Simulation summary

DFT (PBEsol) gives Fe substituting for Pt in PtAu2 (space group I4/mmm) (1 in 9) (remark: doubtful) a substitution energy of 0.17 eV.
DFT (PBEsol) gives N substituting for O in Ba2TiMoO6 (space group I4/mmm) (1 in 18) a substitution energy of 2.95 eV.
DFT-LDA gives As substituting for Hg in beta-HgS (space group F-43m, no. 216) (sublattice concentration 1/27) (remark: doubtful: it includes the strain energy of another functional's geometry) a substitution energy of 1.42 eV.
optPBE-vdW predicts that Zn substituting for Mn in rhombohedral Fe4Mn (space group R-3m, no. 166) (sublattice concentration 1/7) (remark: doubtful: it includes the strain energy of another functional's geometry) has a substitution energy of 0.08 eV.
rMS-RPBEl predicts that Au substituting for Ag in tetragonal Ag2CaZn2 (space group I4/mmm, no. 139) (sublattice concentration 1/10) (remark: doubtful: it includes the strain energy of another functional's geometry) has a substitution energy of -0.66 eV.
MACE-MPA-0 (machine-learned potential) predicts that Sn substituting for P in MgZnSi2P4 (space group I-4) (1 in 16) has a substitution energy of 1.71 eV.
r2SCAN meta-GGA predicts that Ni substituting for Ge in stannite Cu2GeTe4Zn (sublattice concentration 1/4) (remark: doubtful) has a substitution energy of 0.48 eV.
r²SCAN+rVV10 gives Ru substituting for W in scheelite-type BaWO4 (space group I41/a) (1 in 4) (remark: doubtful: it includes the strain energy of another functional's geometry) a substitution energy of 6.43 eV.
r2SCAN meta-GGA predicts that Te substituting for B (site 2 of 3) in hP12-B2W (sublattice concentration 1/32) has a substitution energy of 10.60 eV.
HSE06 hybrid DFT predicts that Ag substituting for Ru in tetragonal BaGe2LaRu2 (space group P4mm, no. 99) (sublattice concentration 1/8) has a substitution energy of 1.52 eV.
DFT-LDA predicts that As substituting for Se in orthorhombic H2ILiSe (space group Pmma, no. 51) (sublattice concentration 1/8) (remark: doubtful: it includes the strain energy of another functional's geometry) has a substitution energy of 1.72 eV.
AM05 gives Pb substituting for Sn in tetragonal Bi2SnY4 (space group I-42d, no. 122) (sublattice concentration 1/4) (remark: doubtful: it includes the strain energy of another functional's geometry) a substitution energy of 0.51 eV.